DFT results

Ru at the Σ13 (510)[001] symmetric tilt grain boundary in fcc Cu, one impurity atom per 0.98 nm² / DFT-r2SCAN (remark: this method missed its lab check) / segregation energy at the most stable site, relative to a substitutional site in bulk Cu (negative = favorable segregation) -0.28 eV